DFT results

Formula & Symmetry & Case & Theory & Remark & Result & experimental value \\
\hline
ThNiSi & P63/mmc & - & r2SCAN & - & volumetric mass density 9.07 g/cc; decomposition energy (negative if stable) 12 meV per atom; E_coh per atom 5.91 eV per atom; total DOS at the Fermi energy 0.71 per eV per atom & - \\
Cu22OTe16 & Cm & - & r2SCAN & - & magnetic moment per atom 0.00 Bohr magnetons per atom & - \\
Sc2ON & P4/nmm & - & r2SCAN & - & atomic volume 11.2 Å³ per atom & - \\
InGa2N3 & Cmc21 & - & r2SCAN+rVV10 & - & volumetric mass density 6.55 g/cc; decomposition energy (negative if stable) 10 meV per atom; E_coh per atom 4.37 eV per atom & - \\
Mo5Si3Te3Se7S6 & Pm & - & r2SCAN+rVV10 & - & magnetic moment per atom 0.00 Bohr magnetons per atom & - \\
GaAlO3 & I-4m2 & - & DD-RSH-CAM with spin-orbit coupling & - & computed DD-RSH-CAM direct–fundamental gap difference E_g,dir − E_g 0.30 eV & - \\
Ca2SnGeTe4 & Imma & - & r2SCAN+rVV10 & - & atomic volume 30.8 Å³ per atom & - \\
Ca2LaTi3N6 & Pmmn & - & r2SCAN & - & bulk modulus B 147 GPa & - \\
Be2SiO4 & Pc & - & r2SCAN & - & volumetric mass density 3.00 g/cc; decomposition energy (negative if stable) 75 meV per atom; E_coh per atom 6.31 eV per atom & Be2SiO4 (phenacite, R-3): density 2.98 g/cm³ \\
Ba2ZrF8 & Pnma & - & the Bethe-Salpeter equation for an X-ray absorption spectrum (on r2SCAN's bands) & - & σ_abs at the first F K-edge XAS peak (BSE) 0.57 Mb & - \\
Be2GeS4 & I-4 & - & r2SCAN+rVV10 & - & atomic volume 17.3 Å³ per atom & - \\
Pd3SnO8 & Pmn21 & - & r2SCAN's bands fitted to HSE06's (with spin-orbit coupling) & - & HSE06+SOC band gap of the bands used 1.57 eV & - \\
Ga2Se5 & I4/m & - & vdW-DF-cx & - & magnetic moment per atom 0.00 Bohr magnetons per atom & - \\
La4Ti2W7O27 & Cmmm & - & r2SCAN & - & volumetric mass density 7.46 g/cc; decomposition energy (negative if stable) 45 meV per atom; E_coh per atom 6.76 eV per atom; total DOS at the Fermi energy 0.25 per eV per atom & - \\
Ca3La7Ce3N13 & R3 & - & r2SCAN & - & formation energy per atom -1.50 eV per atom & - \\
Rb2GaAlSn4 & P21 & (10-1) surface & r2SCAN & - & E_surf 0.36 J/m² & - \\
CsBiO3 & P63/mmc & - & r2SCAN+rVV10 & - & formation energy per atom -1.19 eV per atom & - \\
Hf(CN2)2 & Pbcn & - & r2SCAN+rVV10 & - & volumetric mass density 4.08 g/cc; decomposition energy (negative if stable) 47 meV per atom; E_coh per atom 6.54 eV per atom & - \\
Hf3GeO8 & P-43m & - & r2SCAN & - & maximum electromechanical coupling coefficient k_t² 1.4 %; highest longitudinal piezoelectric charge constant 5.5 pC/N; maximum longitudinal piezoelectric stress coefficient 0.94 C/m²; maximum e31,f 1.11 C/m²; g_33,max 30.2 mV m/N; maximum piezoelectric energy-harvesting FOM (e31,f)²/(ε_0ε_r) 6.9 GPa & - \\
AcTaO4 & P21/c & - & r2SCAN & - & bulk modulus B 102 GPa & - \\
LuSb3O6 & R-3 & gap: HSE06, wavelength: 589, thickness: 500 & r2SCAN with independent particles and HSE06's gap, where absorption reaches 1 per μm & by direct transitions alone, 0.16 eV above the indirect gap & optical absorption edge taken at α = 1 μm⁻¹ 3.80 eV & - \\
Sr3As4 & Fdd2 & temperature: 600, bands: hse06, carriers: electrons, doping: 19 & r2SCAN's bands fitted to HSE06's (with spin-orbit coupling) & - & HSE06+SOC band gap of the bands used 1.17 eV & - \\
AgZn2InTe4 & I-42m & - & HSE06 & - & computed E_g (direct) 1.53 eV & - \\
ZrSnTe3 & P21/m & - & HSE06 & - & magnetic moment per atom 0.00 Bohr magnetons per atom & - \\
delafossite CuAlO2 & R-3m & gap: own, wavelength: 348, period: 100, width: 30, height: 150 & Meep, on r2SCAN & - & wire-grid polarisation extinction ratio for 348 nm light 15.9 dB; transmission of the wire grid at 348 nm 71 % & - \\
CaB2O4-I & - & - & HSE06, on the structure from r2SCAN, of the electrons alone, at long wavelengths & - & Δn (HSE06) 0.130; n (HSE06) 1.627 & - \\
Hf2Zr2CuAu & Cmmm & (010) surface & r2SCAN & - & E_vac − E_F 4.40 eV & - \\
PtTe3 & Ia-3d & - & r2SCAN+rVV10, from the optical spectrum & - & ω_p,intra 5.19 eV & - \\
Tl2SiF6 & Fm-3m & - & HSE06 & - & computed energy band gap 6.05 eV & - \\
Li3MgB6C6 & P312 & - & r2SCAN & - & shear modulus μ 92 GPa; tensile modulus 228 GPa & - \\
Li2SiS3 & Cmc21 & - & time-dependent r2SCAN & - & main EELS peak energy (TDDFT) 18.5 eV & - \\
BaRuGe3(112) slab & I4mm & - & r2SCAN & - & E_surf 0.84 J/m² & - \\